DFT results

1. OH-terminated m-HfO₂(1̄11) (terminal OH: 2.3 nm⁻², bridging OH: 2.3 nm⁻²), surface Hf atom (bonded to 6 O, and to O of the adsorbate; 1.8 Å below the adsorbate-free surface's top heavy atom) beside intact adsorbed MoO2Cl2, adsorbed at a surface density of 0.76 × 10¹⁴ per cm²: PBEsol ΔSCF on r2SCAN+rVV10 geometries (remark: its lab check passed, but had no case like this; its calibration, in a metal, may not carry over; less sure for a transition metal in a compound) core-level Hf 4f7/2 binding energy (from the vacuum level of the adsorbate-free surface, calibrated to one measured line) 21.04 eV